Q: What does harmonic transition-state theory on RPBE//rev-vdW-DF2 give for the dissociation of adsorbed HCOOH to adsorbed HCO and OH on the Mo(321) surface with (CH3)3CN preadsorbed at a coverage of 3.0 nm⁻² (1.67 nm² of surface per periodic cell) (remark: the layer has a lower arrangement that the search missed; counts from the reactant's rearranged layer; the top may be too high, as its layer is in a higher form than the reactant's; the search may have missed a lower arrangement of the layer; any barrier to entering the layer is left out)?
A: The base-10 logarithm of the reaction probability per incident gas molecule at 300 °C, if not blocked by the layer is -7.9.

Task: estimate the harmonic transition-state theory on rev-vdW-DF2 result for the dissociation of adsorbed HCOOH to adsorbed COOH and H on Ru(10-15) with 1.8 preadsorbed acetylacetonate ligands per nm² (1.69 nm² cell, acac: acetylacetonate) (remark: this method missed its lab check on clean surfaces' barriers; any barrier to entering the layer is left out; the saddle is mainly another motion than the bond's breaking).
Answer: base-10 logarithm of the reaction probability per incident gas molecule at 300 °C, if not blocked by the layer 0.0